According to PET-OMat-S (machine-learned potential), RhNiCuSn (F-43m) (remark: doubtful: the cell is unstable against strain in DFT) has an elastic stiffness coefficient c11 of 130.5 GPa, an elastic stiffness coefficient c12 of 174.7 GPa and an elastic stiffness coefficient c44 of 78.86 GPa.

At the PET-OMat-S (machine-learned potential) level, VRh2Ga (Fm-3m, No. 225) (remark: doubtful: the cell is unstable against strain in DFT) shows an elastic stiffness coefficient c11 of 141.7 GPa, an elastic stiffness coefficient c12 of 234.5 GPa and an elastic stiffness coefficient c44 of 87.79 GPa.